Simulation summary

1. orthorhombic AgGaTeSe (I2<sub>1</sub>2<sub>1</sub>2<sub>1</sub>): r2SCAN+rVV10 ΔH<sub>f</sub> -0.40 eV atom⁻¹
2. monoclinic ZnSn<sub>3</sub>Nb<sub>2</sub>O<sub>9</sub> (Cm): G0W0 from r2SCAN (with r2SCAN's spin-orbit coupling added) minimum vertical band gap from one-shot GW with spin-orbit coupling 3.73 eV, lowest direct bandgap relative to the fundamental bandgap (one-shot GW with spin-orbit interaction) 0.69 eV
3. trigonal Ho<sub>2</sub>GeCl<sub>2</sub> (P-3m1): HSE06 (remark: 4f levels left out) theoretical direct gap E<sub>g</sub>^dir 1.04 eV
4. chalcopyrite magnesium germanium phosphide: r2SCAN compression modulus 71 GPa
5. monoclinic Al<sub>5</sub>As<sub>3</sub>Se<sub>3</sub> (Cm): HSE06 theoretical E<sub>gap</sub> 1.81 eV
6. tetragonal Sc<sub>3</sub>MgRh<sub>2</sub> (P4/mmm): anisotropic Eliashberg theory in r2SCAN anisotropic Eliashberg Tc with the r2SCAN functional (incl. SOC correction, if any) 0.0 K
7. sapphire (alumina): r2SCAN λ (r2SCAN, electron doping of 0.05 e/atom) 0.354, Allen-Dynes logarithmic average frequency ω<sub>ln</sub> for n-type doping of 0.05 carriers per atom, calculated with r2SCAN 51.0 meV, superconducting critical temperature T<sub>c</sub> at an electron doping of 0.05 per atom (anisotropic theory, r2SCAN) 0.8 K, T<sub>c</sub> at 0.05 e/atom electron doping (r2SCAN) 1.0 K
8. Li2Ga7 (Cm): r2SCAN density 4.90 g/cm^3, energy above the convex hull of competing phases -28 meV atom⁻¹, energy of cohesion 2.79 eV atom⁻¹
9. CuZn3Te4 (P-43m): the Boltzmann equation for a metal (on r2SCAN's electron-phonon coupling, with PBEsol's spin-orbit correction) r2SCAN electron mean free path at room temperature, including any spin-orbit correction 9.0 nm, intrinsic (phonon-limited) resistivity ρ<sub>e</sub>-ph at room temperature (r²SCAN plus SOC correction, if any) 37.40 micro-ohm cm, ρ(300 K) for 8 nm × 8 nm wire (r2SCAN, SOC-corrected where applicable) 57.8 micro-ohm cm, electron transport relaxation time τ<sub>tr</sub> at room temperature (Drude model, r2SCAN, incl. any SOC correction) 18.3 fs, ρ<sub>max</sub>/ρ<sub>min</sub> over crystal directions 1.00, smallest principal value of the phonon-limited resistivity tensor at room temperature 37.40 micro-ohm cm
10. tetragonal strontium hafnate (I4/mcm): DD-r2SCANH with spin-orbit coupling lowest direct band-to-band transition energy minus band gap in DD-r2SCANH 0.00 eV
11. tetragonal molybdenum disilicide: r2SCAN+rVV10, for the best-conducting or the mean polarisation photon energy at which the interband ε<sub>2</sub> reaches 1 for the best-conducting or the mean polarization 0.79 eV
12. orthorhombic ScInS<sub>3</sub> (Cmc2<sub>1</sub>): strained cells' levels (r2SCAN, without spin-orbit coupling) hole deformation potential 1.7 eV
13. tetragonal sodium thiophosphate (P-42<sub>1</sub>c), (101)-oriented surface: r2SCAN surface energy γ 0.29 J m⁻²
14. monoclinic Ca<sub>2</sub>GeVO<sub>6</sub> (P2<sub>1</sub>/c), element: Ge: harmonic phonons in HSE06 (with PBEsol+U's Born charges) HSE06-calculated single-axis √⟨u²⟩ of Ge at T = 0 K 0.0327 Å, HSE06-calculated single-axis √⟨u²⟩ of Ge at T = 298 K 0.054 Å
15. dolomite-type SrSn(BO<sub>3</sub>)<sub>2</sub>: r2SCAN optical dielectric constant 3.01, minimum optical phonon frequency at q = 0 120 cm⁻¹, maximum phonon frequency ω<sub>max</sub> at Γ (with NAC) 1392 cm⁻¹
16. chalcopyrite BeSnAs<sub>2</sub> (I-42d): HSE06+D3 theoretical direct gap E<sub>g</sub>^dir 1.42 eV, theoretical band gap in the presence of spin-orbit coupling 1.14 eV, density 5.45 g/cm^3, energy above the convex hull of competing phases -72 meV atom⁻¹
17. tetragonal Th<sub>2</sub>Hg (I4/mcm), (112)-oriented surface: r2SCAN+rVV10 work function φ 3.55 eV
18. CdSiN2 (I-42d), (102) surface: r2SCAN surface energy γ 2.04 J m⁻²
19. orthorhombic Mn<sub>3</sub>As (Cmcm), (001)-oriented surface: r2SCAN (remark: perhaps lowered by a distortion) surface energy γ 0.84 J m⁻²
20. monoclinic Nb<sub>2</sub>Se (C2/m): PBEsol compression modulus 134 GPa
21. orthorhombic Na<sub>2</sub>HgS<sub>2</sub> (Pbca): r2SCAN+rVV10 ΔH<sub>f</sub> -0.92 eV atom⁻¹
22. rhombohedral BiScS<sub>3</sub> (R3c): r2SCAN+rVV10 density 4.91 g/cm^3, energy above the convex hull of competing phases 41 meV atom⁻¹, energy of cohesion 4.49 eV atom⁻¹
23. CuC3N3H5SBr (P21/c): r2SCAN+rVV10 net magnetization 0.00 μB/atom
24. BaGa2As2 (P21/c): r2SCAN+rVV10 ΔH<sub>f</sub> -0.81 eV atom⁻¹